First-principles data

BFCl2 (Cmcm) (1.5 GPa) was studied in LDA, where its calculated electronic band gap equals 4.89 eV.
Cu7Ag (Fm-3m) was studied in HSE12s, where its calculated electronic band gap equals 0.00 eV.
Within r2SCAN, Sc3Ga2N5 (C2/m) (cell parameters taken from Sc3In2N5) is found to have a calculated electronic band gap of 1.48 eV.
Within r2SCAN, In4AlN5 (Imm2) is found to have a calculated electronic band gap of 0.38 eV.
calcium indium oxide (CaIn2O4) (Cmcm) (+1.5% (100) biaxial strain, out-of-plane dimension fixed) was studied in PBEsol, where its calculated electronic band gap equals 1.60 eV. As measured, unstrained CaIn2O4 (Pnma) has a band gap of 3.2 eV (powder, approximate, RuO2-loaded photocatalyst).
Within HLE17, Fe2PtPd (P4/mmm) is found to have a calculated electronic band gap of 0.00 eV.
Within TPSSh, Na2Mg2PSb (P4mm) is found to have a calculated electronic band gap of 1.48 eV.
CaRuN (P4_2/mmc) was studied in HISS, where its calculated electronic band gap equals 0.00 eV.